Task: estimate the r2SCAN+rVV10 and r2SCAN result for ordered AgIn0.5Ga0.5Se2 (I-4).
Answer: Fröhlich coupling constant α for electrons 0.227, conduction-band polaron binding energy 5.5 meV, effective mass of the electron polaron 0.084 m₀, hole polaron coupling constant (Froehlich alpha) 0.517, Eb (hole polaron) 12 meV and average energy of the polar longitudinal-optic modes 24 meV

Task: estimate the r2SCAN result for Y2Si4CN6 (P21/c).
Answer: Fröhlich coupling constant α for electrons 2.86, conduction-band polaron binding energy 182 meV, effective mass of the electron polaron 3.3 m₀ and average energy of the polar longitudinal-optic modes 61 meV

Task: estimate the r2SCAN result for ZnIn2SnO6 (R3).
Answer: Fröhlich coupling constant α for electrons 1.03, conduction-band polaron binding energy 67 meV, effective mass of the electron polaron 0.25 m₀, hole polaron coupling constant (Froehlich alpha) 4.29, Eb (hole polaron) 294 meV and hole polaron effective mass 9.5 m₀

Q: What does r2SCAN give for LiSr3TaO6 (R-3c)?
A: The Fröhlich coupling constant α for electrons is 3.50, the conduction-band polaron binding energy is 236 meV, the effective mass of the electron polaron is 2.5 m₀, the hole polaron coupling constant (Froehlich alpha) is 5.95 and the average energy of the polar longitudinal-optic modes is 64 meV.